Calculated properties

monoclinic ZrO2 (P21/c), Cl on O's site next to Si on Zr's site, charge +1, on the O site with 3 Zr at 2.05 to 2.16 Å
functional: r2SCAN
Bader charge of one Zr atom 3.3 Å from the defect center: 2.62 e
Bader charge of one O atom 3.3 Å from the defect center: -1.35 e
Bader charge of one Zr atom 3.5 Å from the defect center: 2.60 e
Bader charge of one O atom 3.6 Å from the defect center: -1.30 e
Bader charge of one O atom 3.9 Å from the defect center: -1.29 e
Bader charge of one O atom 4.0 Å from the defect center: -1.31 e